| formula | system | method | remark | result |
|---|---|---|---|---|
| oxidative attack of aqueous HO₂⁻ on the In–P bond of the In(OH)₂(H₂O)–PH₂ cluster model of InP | extra explicit H2O: 3, etchant: 1 mol/L, reaction type: multistep oxidation | PBE0-D3(BJ)/SMD//B3LYP-D4 | this method missed its lab check; includes the metal's uptake of water; the metal may hold too few waters | Gibbs energy of the third transition state relative to the separated reactants (In-P breaks and H transfer, 25 °C) -304.6 kJ/mol |
| the aqueous cleavage of the Ge-O bond of Ge(OH)3-OGe(OH)3 (a cluster model of GeO2) by H3PO4 | 6 further explicit waters, etchant at 1 mol/L, associative path | PBE0-D3(BJ)/SMD//B3LYP-D4 | this method missed its lab check; no saddle was found, so a constrained structure stands in for it | Gibbs energy of the third transition state relative to the separated reactants (Ge-O breaks, 25 °C) 28.8 kJ/mol |
| aqueous-phase scission of the indium–arsenic bond in In(OH)₂(H₂O)-AsH₂ (a molecular model for InAs) by HCl | 3 additional explicit water molecules, 1 M preassociated etchant, incoming ligand binds to the metal first | ωB97M-V/SMD//B3LYP-D4 | this method missed its lab check; in ωB97M-V/SMD it lies below a neighboring minimum, so is no barrier from that side; includes the metal's uptake of water; the metal may hold too few waters | Gibbs energy of the third transition state relative to the separated reactants (In-As breaks, 25 °C) -27.8 kJ/mol |
| Si–O bond cleavage in Si(OH)₃-OHf(OH)₃ (hafnium silicate cluster model) by H₃PO₄ in aqueous solution | associative pathway, 3 additional explicit waters, etchant concentration 1 mol/L | r2SCAN-D4/SMD//B3LYP-D4 | this method missed its lab check; in ωB97M-V/SMD it lies below a neighboring minimum, so is no barrier from that side; includes the metal's uptake of water; the metal may hold too few waters; forms with a further bridge, which can be much lower, were left out | Gibbs energy of the third transition state relative to the separated reactants (H transfer, 25 °C) -19.2 kJ/mol |
| HF/HCl-induced Si–N scission in Si(CH₃)₂(NH₂)-NHSiH₃ (a cluster mimicking SiCN) in aqueous medium | 3 extra explicit H2O, [preassociated etchant] = 1 M, associative mechanism | ωB97M-V/SMD//B3LYP-D4 | this method missed its lab check; the vibrations don't confirm a saddle | Gibbs energy of the third transition state relative to the separated reactants (Si-N breaks, 25 °C) -65.4 kJ/mol |
| Si-N cleavage reaction in silicon nitride wet etching by aqueous H₂PO₄⁻ (model cluster Si(NHSiH₃)(NH₂)₂-NHSiH₃) | associative pathway, 3 additional explicit waters, etchant concentration 1 mol/L | ωB97M-V/C-PCM//B3LYP-D4 | this method missed its lab check | Gibbs energy of the third transition state relative to the separated reactants (Si-N breaks, 25 °C) 22.8 kJ/mol; Gibbs energy of the product complex relative to the separated reactants (25 °C) -18.9 kJ/mol |
| the aqueous cleavage of the Si-Ge bond of Si(GeH3)(OH)2-GeH3 (a cluster model of SiGe) by HF | 2 further explicit waters, etchant at 1 mol/L, associative path | PBE0-D3(BJ)/SMD//B3LYP-D4 | this method missed its lab check; in ωB97M-V/SMD it lies below a neighboring minimum, so is no barrier from that side | Gibbs energy of the third transition state relative to the separated reactants (2 H transfers, 25 °C) 47.6 kJ/mol |
| aqueous cleavage of the Si-C bond of SiH-CH2 at a corner of the cage Si4(CH2)6, whose other corners bear H (a cluster model of SiC) by acid hydrolysis with H3O⁺ | with 3 extra water molecules treated explicitly, 1 mol L⁻¹ etchant, via a dissociative pathway | r2SCAN-D4/SMD//B3LYP-D4 | this method missed its lab check; no saddle was found, so a constrained structure stands in for it; in ωB97M-V/SMD it lies below a neighboring minimum, so is no barrier from that side; probably too high, as the hydronium must stay beside the bond | Gibbs energy of the third transition state relative to the separated reactants (Si-O forms and H transfer, 25 °C) 170.8 kJ/mol |
| Si–N bond scission by N(CH₃)₄⁺/OH⁻ in water for the Si(NH₂)F₂-NHSiH₃ cluster model of silicon nitride | 3 extra explicit H2O, [preassociated etchant] = 1 M, associative mechanism | ωB97M-V/C-PCM//B3LYP-D4 | this method missed its lab check; in ωB97M-V/SMD it lies below a neighboring minimum, so is no barrier from that side | Gibbs energy of the third transition state relative to the separated reactants (Si-N breaks and H transfer, 25 °C) 4.9 kJ/mol |
| aqueous cleavage of the Ge-Ge bond of Ge(OGeH₃)₂(GeH₃)-GeH₃ (a cluster model of germanium under its native oxide) by HF₂⁻ | reactants plus 3 explicit H2O, etchant conc. 1 M, direct non-adduct route | PBE0-D3(BJ)/SMD//B3LYP-D4 | this method missed its lab check; in ωB97M-V/SMD it lies below a neighboring minimum, so is no barrier from that side | Gibbs energy of the third transition state relative to the separated reactants (H transfer, 25 °C) 114.7 kJ/mol |
| aqueous cleavage of the Ge-Ge bond of GeH(GeH₃)(OH)-GeH₃ (a cluster model of germanium) by HF with H₃O⁺ | 3 extra explicit H2O, [preassociated etchant] = 1 M, associative mechanism | PBE0-D3(BJ)/SMD//B3LYP-D4 | this method missed its lab check; in ωB97M-V/SMD it lies below a neighboring minimum, so is no barrier from that side | Gibbs energy of the third transition state relative to the separated reactants (H transfer, 25 °C) 138.3 kJ/mol |
| the aqueous cleavage of the Si-O bond of SiF3-OH by water (helped by H3PO4) | 3 further explicit waters, etchant at 1 mol/L, associative path | r2SCAN-D4/SMD//B3LYP-D4 | this method missed its lab check; in ωB97M-V/SMD it lies below a neighboring minimum, so is no barrier from that side; a structure keeps a stray imaginary mode | Gibbs energy of the third transition state relative to the separated reactants (H transfer, 25 °C) 6.1 kJ/mol |
| the aqueous cleavage of the Si-N bond of Si(OH)2F-NHSiH3 (a cluster model of silicon nitride) by OH⁻ with N(CH3)4⁺ | 3 further explicit waters, etchant at 1 mol/L, its parts already together, associative path | ωB97M-V/C-PCM//B3LYP-D4 | this method missed its lab check; in ωB97M-V/SMD it lies below a neighboring minimum, so is no barrier from that side | Gibbs energy of the third transition state relative to the separated reactants (H transfer, 25 °C) -3.9 kJ/mol |
| oxidative attack of HO₂⁻ on the Si–Si bond of the SiF₃–SiH₃ cluster model of Si in water | extra explicit H2O: 3, etchant: 1 mol/L, reaction type: multistep oxidation | r2SCAN-D4/SMD//B3LYP-D4 | this method missed its lab check; in ωB97M-V/SMD it lies below a neighboring minimum, so is no barrier from that side | Gibbs energy of the third transition state relative to the separated reactants (Si-O breaks, 25 °C) -38.9 kJ/mol |
| reaction of the HF₂⁻ anion with Hf(OH)₃–OHf(OH)₃ (model compound for HfO₂) that cleaves the Hf–O linkage in water | pathway with the entering group first bound to the metal, at 1 M etchant with 2 more explicit waters | ωB97M-V/SMD//B3LYP-D4 | this method missed its lab check; includes the metal's uptake of water; the metal may hold too few waters; forms with a further bridge, which can be much lower, were left out | Gibbs energy of the third transition state relative to the separated reactants (Hf-F forms, 25 °C) -101.9 kJ/mol |
| Si-N cleavage reaction in silicon nitride wet etching by aqueous HF₂⁻ (model cluster Si(NHSiH₃)F₂-NHSiH₃) | associative pathway, 3 additional explicit waters, etchant concentration 1 mol/L | LC-ωPBE-D3(BJ)/SMD//B3LYP-D4 | this method missed its lab check | Gibbs energy of the third transition state relative to the separated reactants (Si-O forms, 25 °C) 29.8 kJ/mol; Gibbs energy of the fourth intermediate relative to the separated reactants (adduct, 25 °C) 6.8 kJ/mol; Gibbs energy of the fourth transition state relative to the separated reactants (Si-N breaks and H transfer, 25 °C) 14.5 kJ/mol |